Compound & Space group & System & Theory & Result \\
\hline
rhombohedral Al$_{2}$CS (11-20) & R3m & slab thickness = 6.8 Å & LDA & electron affinity χ 4.01 eV \\
trigonal Ag$_{3}$Li$_{2}$Cd & P-3m1 & - & LDA & DOS near E$_{F}$ (about ±0.4 eV) 0.278 states/eV per atom \\